1. TmFe4B [P6/mmm]: r²SCAN L* value 80, CIE a* 1, CIE 1976 b* coordinate 3, CIE 1976 a,b chroma 3
2. YAu3 [Fm-3m]: r²SCAN plasma energy 6.56 eV, RMS Fermi velocity 8.44 ×10⁵ m/s, ρ0λ product 10.8 ×10⁻¹⁶ Ω m²
3. GeSi2As3 [C2/m]: r2SCAN+rVV10 EFG tensor eigenvalue Vzz for Ge -5.71 ×10²¹ V/m², asymmetry parameter η of the Ge EFG tensor 0.25, magnitude of the Ge quadrupole coupling constant 27.1 MHz, position of the highest-frequency peak in the germanium NQR spectrum 4.49 MHz
4. V2Ru5Rh [I4/mmm]: r²SCAN interband ε2 averaged over 800–2500 nm 68
5. La4O2Se3 [C2/m]: r²SCAN Se 4p orbital occupancy per atom 4.5, occupied Se 4p band centre relative to EF -4.18 eV
6. Ba2Zn4Ge3Bi [P-4m2]: r²SCAN reflectivity for light of wavelength 450 nm 57 %, reflectivity for light of wavelength 550 nm 52 %, reflectivity for light of wavelength 633 nm 50 %, reflectivity for light of wavelength 650 nm 49 %
7. Au(SeO3)Cl [P-1]: HSE theoretical Eg 2.8 eV
8. dizirconium carbide [Pnma]: r²SCAN Zr 4d orbital occupancy per atom 2.9, occupied Zr 4d band centre relative to EF -1.99 eV, C 2p orbital occupancy per atom 3.3, occupied C 2p band centre relative to EF -3.08 eV
9. Cd2Fe3O8 [C2]: r2SCAN+U EFG tensor eigenvalue Vzz for Cd -5.82 ×10²¹ V/m², asymmetry parameter η of the Cd EFG tensor 0.89
10. C15H13Cl2NO2 [P-1]: r2SCAN+rVV10 effective electron mass at 10° to the [1−1−1] direction 2.3 m0, effective mass of electrons at an angle of 27° to the normal of the (100) plane 3.0 m0, conduction-band effective mass at 19° to the b direction 3.9 m0
11. LiSmGe [P-62m]: r²SCAN plasma energy 0.62 eV, RMS Fermi velocity 3.77 ×10⁵ m/s, ρ0λ product 584 ×10⁻¹⁶ Ω m², lowest free-carrier plasma energy 0.38 eV, ωp,max 0.92 eV, ρλ along the most favorable axis 295 ×10⁻¹⁶ Ω m²
12. YSc2Ni3 [P4/mmm]: r²SCAN enthalpy of formation -0.4 eV per atom
13. SrCdOSe [P6_3mc]: r2SCAN+SOC spin splitting of the valence band 0.00 meV, spin splitting of the conduction band 0.00 meV, linear spin-splitting coefficient of the conduction band 0.19 eV Å
14. MgMn5O8 [I-4m2]: r2SCAN+U electron density-of-states effective mass 2.0 m0, CB effective density of states at 300 K 6.9e+19 cm^-3, energy separation to the next conduction band of the same spin 0.05 eV, absolute energy difference between the majority- and minority-spin conduction band edges 0.02 eV, effective mass of a hole (m*h) 3.7 m0, density of states effective mass of holes 5.3 m0
15. C12H14Cl2O4 [C2/c]: r2SCAN+rVV10 shifted to the HSE06 gap theoretical energy difference ΔE (absorption onset minus band gap) 0.49 eV, direct absorption edge (α = 10 μm⁻¹) 3.03 eV, direct-transition absorption coefficient α(589 nm) 0.00 per μm, ideal solar conversion efficiency of a 0.5 micron thick PV cell without phonon-assisted absorption 5.9 %
16. Mg3Pd3Zn2 [Immm]: r²SCAN L* value 87, CIE a* 3, CIE 1976 b* coordinate 11, CIE 1976 a,b chroma 11
17. La4IrIn [C2/c]: r²SCAN product of resistivity and electron mean free path along the least favourable axis 43.9 ×10⁻¹⁶ Ω m², spin polarization P of the electric current 9 %
18. HfTiCu [P4/nmm]: r²SCAN enthalpy of formation -0.1 eV per atom
19. Ca2LaRh2 [Immm]: r²SCAN reflectivity for light of wavelength 450 nm 53 %, reflectivity for light of wavelength 550 nm 54 %, reflectivity for light of wavelength 633 nm 48 %, reflectivity for light of wavelength 650 nm 48 %
20. LaMg2PtSn [I4mm]: r²SCAN interband contribution to ε2 at 3 eV 8.4, interband contribution to ε2 at 5 eV 7.1
21. Ti4CoCu [P4/mmm]: r²SCAN interband ε2 averaged over 800–2500 nm 41
22. C11H14N2O2 [C2/c]: r2SCAN+SOC spin splitting of the valence band 0.00 meV, k-linear spin-splitting coefficient of the valence band 0.00 eV Å, spin splitting of the conduction band 0.00 meV, linear spin-splitting coefficient of the conduction band 0.00 eV Å
23. FeF2·2H2O [C2/m]: r2SCAN+U+rVV10 shifted to the HSE06 gap direct absorption edge (α = 1 μm⁻¹) 6.48 eV, theoretical energy difference ΔE (absorption onset minus band gap) 2.64 eV, direct absorption edge (α = 10 μm⁻¹) 7.50 eV, direct-transition absorption coefficient α(589 nm) 0.00 per μm, ideal solar conversion efficiency of a 0.5 micron thick PV cell without phonon-assisted absorption 0.0 %
24. Ac2FeN3 [Immm]: r²SCAN N 2p orbital occupancy per atom 3.9, occupied N 2p band center relative to the valence band maximum -2.09 eV
25. NaMgP [P4/nmm]: r²SCAN in-plane electron effective mass m*ab 0.40 m0, electron effective mass along the c axis 0.41 m0
26. Mg5Au3 [P6_3/mcm]: r²SCAN mean net atomic charge of Mg from Bader analysis 1.55 e, mean net atomic charge of Au from Bader analysis -2.58 e
27. CsOsH2Br8 [P-1]: r2SCAN+rVV10 shear modulus 7.3 GPa, elastic modulus 18.3 GPa, Poisson ratio 0.25, theoretical density 4.76 g/cm3, K 12.1 GPa, universal anisotropy index A^U 0.89
28. AuVO4 [Cc]: r2SCAN+rVV10 effective hole mass along a direction 4° from the a axis 1.2 m0, hole mass along the b-axis 4.6 m0, mh* (4° from c*) 7.6 m0
29. Ag8P [I4/mmm]: r²SCAN enthalpy of formation 0.1 eV per atom
30. Na2BeGeTe4 [I-4]: r2SCAN+rVV10 effective hole mass parallel to the ab plane 0.79 m0, hole eff. mass (c direction) 0.32 m0
31. millerite (nickel monosulfide) [R3m]: r²SCAN interband contribution to ε2 at 0.5 eV 19, interband contribution to ε2 at 0.75 eV 41, interband contribution to ε2 at 1 eV 31, interband contribution to ε2 at 1.25 eV 26, interband contribution to ε2 at 1.5 eV 25, interband contribution to ε2 at 2 eV 19
32. MgPd5Pt6 [Immm]: r²SCAN reflectivity for light of wavelength 450 nm 67 %, reflectivity for light of wavelength 550 nm 72 %, reflectivity for light of wavelength 633 nm 75 %, reflectivity for light of wavelength 650 nm 75 %